Simulation summary

When monoclinic Cr2 O13 P3 in P2_1/c, monoclinic is calculated with r2SCAN+U, the Fermi-level DOS projected onto Cr 3d orbitals (per eV per Cr atom) is 0.42, the Fermi-level DOS projected onto P 3p orbitals (per eV per P atom) is 0.004 and the Fermi-level DOS projected onto O 2p orbitals (per eV per O atom) is 0.13. When monoclinic Bi2 La4 P1 Sb1 in P2/m, monoclinic is calculated with r2SCAN+rVV10, the Fermi-level DOS projected onto La 5d orbitals (per eV per La atom) is 0.079, the Fermi-level DOS projected onto La 4f orbitals (per eV per La atom) is 0.020, the Fermi-level DOS projected onto Bi 6s orbitals (per eV per Bi atom) is 0.00, the Fermi-level DOS projected onto Bi 6p orbitals (per eV per Bi atom) is 0.094, the Fermi-level DOS projected onto Sb 5s orbitals (per eV per Sb atom) is 0.00 and the Fermi-level DOS projected onto Sb 5p orbitals (per eV per Sb atom) is 0.058. We ran DFT (r2SCAN) on SrMg2Cu2 in C2/m and found that its Fermi-level DOS projected onto Sr 4d orbitals (per eV per Sr atom) is 0.74 and its Fermi-level DOS projected onto Cu 3d orbitals (per eV per Cu atom) is 0.066. We ran DFT (r2SCAN) on tetragonal Mn4 Ru1 Ti5 in P4/mmm, tetragonal and found that its Fermi-level DOS projected onto Ti 3d orbitals (per eV per Ti atom) is 0.55, its Fermi-level DOS projected onto Mn 3d orbitals (per eV per Mn atom) is 0.88 and its Fermi-level DOS projected onto Ru 4d orbitals (per eV per Ru atom) is 0.18. We ran r2SCAN+rVV10 on rhombohedral Cs1 Eu1 S2 in R-3m, rhombohedral and found that its Fermi-level DOS projected onto Eu 5d orbitals (per eV per Eu atom) is 0.032, its Fermi-level DOS projected onto Eu 4f orbitals (per eV per Eu atom) is 1.73 and its Fermi-level DOS projected onto S 3p orbitals (per eV per S atom) is 0.40. We ran DFT (r2SCAN) on rhombohedral B1 La2 Pd6 in R-3m, rhombohedral and found that its Fermi-level DOS projected onto La 5d orbitals (per eV per La atom) is 0.18, its Fermi-level DOS projected onto La 4f orbitals (per eV per La atom) is 0.037, its Fermi-level DOS projected onto Pd 4d orbitals (per eV per Pd atom) is 0.13 and its Fermi-level DOS projected onto B 2p orbitals (per eV per B atom) is 0.53. When orthorhombic Ca3 Ga8 In3 in Immm, orthorhombic is calculated with DFT (r2SCAN), the Fermi-level DOS projected onto Ca 3d orbitals (per eV per Ca atom) is 0.27, the Fermi-level DOS projected onto In 5s orbitals (per eV per In atom) is 0.11, the Fermi-level DOS projected onto In 5p orbitals (per eV per In atom) is 0.24, the Fermi-level DOS projected onto Ga 4s orbitals (per eV per Ga atom) is 0.055 and the Fermi-level DOS projected onto Ga 4p orbitals (per eV per Ga atom) is 0.22. We ran DFT (r2SCAN) on cubic Ag1 Zr3 in Pm-3n, cubic and found that its Fermi-level DOS projected onto Zr 4d orbitals (per eV per Zr atom) is 1.45 and its Fermi-level DOS projected onto Ag 4d orbitals (per eV per Ag atom) is 0.11. When triclinic Ac2 Ag1 O8 Os1 in P-1, triclinic is calculated with DFT (r2SCAN), the Fermi-level DOS projected onto Ag 4d orbitals (per eV per Ag atom) is 0.36, the Fermi-level DOS projected onto Ac 6d orbitals (per eV per Ac atom) is 0.031, the Fermi-level DOS projected onto Ac 5f orbitals (per eV per Ac atom) is 0.016, the Fermi-level DOS projected onto Os 5d orbitals (per eV per Os atom) is 0.45 and the Fermi-level DOS projected onto O 2p orbitals (per eV per O atom) is 0.16. We ran DFT (r2SCAN) on tetragonal Au2 Mg1 Y1 in P4/mmm, tetragonal and found that its Fermi-level DOS projected onto Y 4d orbitals (per eV per Y atom) is 0.75 and its Fermi-level DOS projected onto Au 5d orbitals (per eV per Au atom) is 0.066. We ran DFT (r2SCAN) on rhombohedral Au4 Cu1 Y1 Zn2 in R-3m, rhombohedral and found that its Fermi-level DOS projected onto Y 4d orbitals (per eV per Y atom) is 0.84, its Fermi-level DOS projected onto Cu 3d orbitals (per eV per Cu atom) is 0.10, its Fermi-level DOS projected onto Au 5d orbitals (per eV per Au atom) is 0.080 and its Fermi-level DOS projected onto Zn 3d orbitals (per eV per Zn atom) is 0.006. We ran DFT (r2SCAN) on tetragonal Sc3 Sn2 in P4/mbm, tetragonal and found that its Fermi-level DOS projected onto Sc 3d orbitals (per eV per Sc atom) is 1.20, its Fermi-level DOS projected onto Sn 5s orbitals (per eV per Sn atom) is 0.025 and its Fermi-level DOS projected onto Sn 5p orbitals (per eV per Sn atom) is 0.40. We ran DFT (r2SCAN) on trigonal Li1 Pd2 Sn2 in P-3m1, trigonal and found that its Fermi-level DOS projected onto Pd 4d orbitals (per eV per Pd atom) is 0.17, its Fermi-level DOS projected onto Sn 5s orbitals (per eV per Sn atom) is 0.050 and its Fermi-level DOS projected onto Sn 5p orbitals (per eV per Sn atom) is 0.35. We ran DFT (r2SCAN) on cubic Cu1 In1 La2 in Fm-3m, cubic and found that its Fermi-level DOS projected onto La 5d orbitals (per eV per La atom) is 1.11, its Fermi-level DOS projected onto La 4f orbitals (per eV per La atom) is 0.092, its Fermi-level DOS projected onto Cu 3d orbitals (per eV per Cu atom) is 0.19, its Fermi-level DOS projected onto In 5s orbitals (per eV per In atom) is 0.029 and its Fermi-level DOS projected onto In 5p orbitals (per eV per In atom) is 0.68. When cubic Mg1 Ni1 Sn1 in F-43m, cubic is calculated with DFT (r2SCAN), the Fermi-level DOS projected onto Ni 3d orbitals (per eV per Ni atom) is 0.54, the Fermi-level DOS projected onto Sn 5s orbitals (per eV per Sn atom) is 0.051 and the Fermi-level DOS projected onto Sn 5p orbitals (per eV per Sn atom) is 0.67. When Sc2HfAl9 in P4/mmm is calculated with DFT (r2SCAN), the Fermi-level DOS projected onto Sc 3d orbitals (per eV per Sc atom) is 0.45, the Fermi-level DOS projected onto Hf 5d orbitals (per eV per Hf atom) is 0.55 and the Fermi-level DOS projected onto Al 3p orbitals (per eV per Al atom) is 0.16.